| crystal | case | theory | electron work function [eV] |
|---|---|---|---|
| bare W(110) | 1.13 nm² cell | r2SCAN+rVV10 | 4.99 |